When RbCeSeS [R3m] is calculated with r²SCAN+rVV10 shifted to the HSE06 gap, the optical absorption edge at 1 μm⁻¹ (direct transitions only) is 3.08 eV, the calculated blueshift of the absorption onset from the bandgap is 0.01 eV, the optical absorption edge at 10 μm⁻¹ (direct transitions only) is 5.23 eV, the direct absorption coefficient at 589 nm is 0.00 per μm and the η_max of an ideal 0.5 μm thick solar cell (direct transitions only) is 3.0 %.
We ran r²SCAN shifted to the HSE06 gap on monoclinic CaO6PuRa2 [C2/m] and found that its optical absorption edge at 1 μm⁻¹ (direct transitions only) is 2.96 eV, its calculated blueshift of the absorption onset from the bandgap is 0.15 eV, its optical absorption edge at 10 μm⁻¹ (direct transitions only) is 4.27 eV, its direct absorption coefficient at 589 nm is 0.00 per μm and its η_max of an ideal 0.5 μm thick solar cell (direct transitions only) is 2.7 %.
We ran r²SCAN shifted to the HSE06 gap on Rb4PuO5 [I4/m] and found that its optical absorption edge at 1 μm⁻¹ (direct transitions only) is 2.87 eV, its calculated blueshift of the absorption onset from the bandgap is 0.01 eV, its optical absorption edge at 10 μm⁻¹ (direct transitions only) is 2.87 eV, its direct absorption coefficient at 589 nm is 0.00 per μm and its η_max of an ideal 0.5 μm thick solar cell (direct transitions only) is 2.7 %.